r²SCAN run on Hf₂PdGe₂ (C2/m) finished: per-atom electron population of the occupied Ge(4p) states = 3.0, centroid of the occupied Ge 4p PDOS (E_F = 0) = -3.93 eV
r2SCAN+rVV10 run on TlIn₂TaCl₈ (P-1) finished: per-atom electron population of the occupied Ta(5d) states = 3.3, per-atom electron population of the occupied Cl(3p) states = 5.3, centroid of the occupied Cl 3p PDOS (E_VBM = 0) = -3.42 eV